DFT results

1. monoclinic zirconium titanium telluride (ZrTi2Te4) (space group C2/m, #12): PET-MAD-S 1.6 (machine-learned potential) GH 30.66 GPa, aggregate Young's modulus Y (VRH) 76.88 GPa, νH 0.254, longitudinal sound speed in the polycrystalline material 3.825 km/s, transverse sound velocity vt of the polycrystalline aggregate 2.198 km/s, Debye temperature (elastic) 245.1 K
2. orthorhombic zirconium tin sulfide (ZrSnS4) (space group Pmc21, #26): rVV10 GH 17.92 GPa, aggregate Young's modulus Y (VRH) 46.01 GPa, νH 0.284
3. trigonal lithium yttrium arsenide (Li3YAs2) (space group P-3m1, #164): DFT (PBEsol) GH 49.22 GPa, aggregate Young's modulus Y (VRH) 115.2 GPa, C11 132.6 GPa, C12 23.55 GPa, C13 22.91 GPa, C33 121.3 GPa
4. orthorhombic Ba-Sr-Ag compound Ba2SrAg12 (space group Fmmm, #69): MACE-MPA-0 (machine-learned potential) GH 7.66 GPa, aggregate Young's modulus Y (VRH) 21.63 GPa, highest Γ-point phonon frequency of the simulation cell 162.7 cm-1, energy of mixing ΔE_mix (reference states: SrAg4 and BaAg4, both in space group I4/mmm) 3.576 meV per atom, νH 0.411, longitudinal sound speed in the polycrystalline material 2.655 km/s
5. SrRh2SiAs (space group I4mm): SevenNet-0 (machine-learned potential) GH 28.38 GPa, aggregate Young's modulus Y (VRH) 77.52 GPa, C11 149.8 GPa, C12 80.26 GPa, C13 74.77 GPa, C33 116.0 GPa
6. monoclinic Nb-W-Mo compound Nb3WMo2 (space group Cm, #8): PET-OMat-S (machine-learned potential) GH 67.10 GPa, aggregate Young's modulus Y (VRH) 182.5 GPa, νH 0.360, longitudinal sound speed in the polycrystalline material 5.360 km/s, transverse sound velocity vt of the polycrystalline aggregate 2.510 km/s, Debye temperature (elastic) 327.1 K
7. triclinic ordered Mg0.5Zn0.5Pb3S4 (space group P-1, #2): PET-OMAD-S (machine-learned potential) GH 22.29 GPa, aggregate Young's modulus Y (VRH) 57.04 GPa, highest Γ-point phonon frequency of the simulation cell 254.6 cm-1, νH 0.280, longitudinal sound speed in the polycrystalline material 3.217 km/s, transverse sound velocity vt of the polycrystalline aggregate 1.779 km/s
8. cubic chromium manganese ruthenium arsenide (CrMnRuAs) (space group F-43m, #216): PET-OMat-S (machine-learned potential) GH 70.08 GPa, aggregate Young's modulus Y (VRH) 177.8 GPa, C11 208.3 GPa, C12 88.07 GPa, C44 77.65 GPa, νH 0.269
9. monoclinic ordered Hg0.125Zn0.875S0.875Te0.125 (space group Pm, #6): MACE-MPA-0 (machine-learned potential) GH 25.77 GPa, aggregate Young's modulus Y (VRH) 67.81 GPa, νH 0.316
10. chalcopyrite CuInS2: r2SCAN meta-GGA GH 27.24 GPa, aggregate Young's modulus Y (VRH) 72.75 GPa, C11 94.20 GPa, C12 62.32 GPa, C13 63.34 GPa, C33 96.04 GPa
11. monoclinic Ti-Mo compound Ti4Mo3 (space group Cm, #8): PET-MAD-S 1.6 (machine-learned potential) GH 48.45 GPa, aggregate Young's modulus Y (VRH) 130.8 GPa, νH 0.350, longitudinal sound speed in the polycrystalline material 5.514 km/s, transverse sound velocity vt of the polycrystalline aggregate 2.647 km/s, Debye temperature (elastic) 348.4 K
12. tetragonal Sc-Au-Ag compound ScAuAg (space group P4/nmm, #129): PET-OMat-S (machine-learned potential) GH 42.04 GPa, aggregate Young's modulus Y (VRH) 110.2 GPa, C11 120.4 GPa, C12 88.60 GPa, C13 68.31 GPa, C33 185.4 GPa